SrAu₆Ga₄ (P-6m2), In on the Ga site (In(Ga)) (9-fold site), substitution level 1/12 by DFT-HSE06 => substitution energy 0.14 eV
Pd₉Al₂Bi (P4/mmm), Sn on the Bi site (Sn(Bi)), substitution level 1/4 by MS-PBEl (remark: doubtful: it includes the strain energy of another functional's geometry) => substitution energy -0.88 eV
Ba₂CaSnSe₄ (P2/m), In on the Sn site (In(Sn)), substitution level 1/4 by DFT-r2SCAN => substitution energy 0.22 eV
Ti₄Zn (I4/mmm), Ta on the Ti site (Ta(Ti)) (next to 12 Ti), substitution level 1/20 by r²SCAN+rVV10+SOC (remark: doubtful: it includes the strain energy of another functional's geometry) => substitution energy 0.09 eV
MgCdZn₂Te₄ (Amm2), In on the Zn site (In(Zn)), substitution level 1/8 by DFT-HSE06 (remark: doubtful: it includes the strain energy of another functional's geometry) => substitution energy 1.31 eV
Sn₃Ge₁₃ (Cm), Sb on the Sn site (Sb(Sn)) (site 1 of 3), substitution level 1/6 by DFT-PBEsol (remark: doubtful) => substitution energy 0.16 eV
Hf6PdCu (C2/m), Ag substituting for Cu, 1 in 4 by DFT-HSE06 => substitution energy 0.23 eV
CaCo₂BP (I4mm), Fe on the Co site (Fe(Co)), substitution level 1/10 by DFT-r2SCAN => substitution energy 0.41 eV
Ta₃Al₂C (P4₁32), Sc on the Ta site (Sc(Ta)), substitution level 1/12 by DFT (LDA) (remark: doubtful: it includes the strain energy of another functional's geometry) => substitution energy -0.01 eV
MgPb₂Se₃ (P-3m1), Te on the Se site (Te(Se)) (next to 6 Pb), substitution level 1/12 by LAK (remark: doubtful: it includes the strain energy of another functional's geometry) => substitution energy 0.77 eV
Cu₄Ga₃AlSe₈ (P1), P on the Se site (P(Se)) (site 4 of 8), substitution level 1/16 by DFT-HSE06 (remark: doubtful: it includes the strain energy of another functional's geometry) => substitution energy 1.65 eV
RbKPdBr₄ (Pmmm), Cl on the Br site (Cl(Br)), substitution level 1/16 by rev-vdW-DF2 (remark: doubtful: it includes the strain energy of another functional's geometry) => substitution energy -0.22 eV
Ti₃B₄ (C2/m), Ga on the B site (Ga(B)) (3-fold site), substitution level 1/20 by DFT-HSE06 => substitution energy 3.71 eV
ZrSc₃N₄ (Pm-3m), P on the N site (P(N)) (next to 6 Sc), substitution level 1/16 by DFT-r2SCAN => substitution energy 3.29 eV
Y₄Zn₃Sn (R-3m), Zr on the Y site (Zr(Y)) (next to 1 Sn, 6 Y and 7 Zn), substitution level 1/16 by PET-OMat-S (machine-learned potential) => substitution energy 0.54 eV
palmierite-type Ba3Nb2O8 (R-3m), Bi substituting for Nb, 1 in 4 by BLYP (remark: doubtful: it includes the strain energy of another functional's geometry) => substitution energy 7.99 eV
LaAuZn₂Ge (I4mm), Pt on the Au site (Pt(Au)), substitution level 1/5 by PET-OMat-S (machine-learned potential) => substitution energy -0.56 eV
Ca₃Al₂P₄ (C2/c), As on the P site (As(P)) (6-fold site), substitution level 1/16 by DFT-r2SCAN => substitution energy 0.21 eV
TiNi2ZnAl4 (I4/mmm), Sc substituting for Ti, 1 in 4 by SevenNet-l3i5 (machine-learned potential) => substitution energy -0.22 eV
AlB2-type NbB₂ (P6/mmm), Cu on the Nb site (Cu(Nb)), substitution level 1/8 by DFT-PBEsol => substitution energy 3.21 eV
chalcopyrite CdSiAs₂, Sr on the Cd site (Sr(Cd)), substitution level 1/8 by PET-MAD-S 1.6 (machine-learned potential) => substitution energy -0.67 eV
Sn₃PtS₇Se (Cm), N on the S site (N(S)) (site 4 of 5), substitution level 1/14 by PET-OMat-S (machine-learned potential) => substitution energy 2.64 eV
Co₄Al₁₃ (Pnnm), Hg on the Al site (Hg(Al)) (site 8 of 15), substitution level 1/78 by DFT-PBEsol => substitution energy 1.04 eV
La3CuAl3Si2 (P31m), In substituting for Si, 1 in 6 by PET-OMAD-S (machine-learned potential) => substitution energy 0.61 eV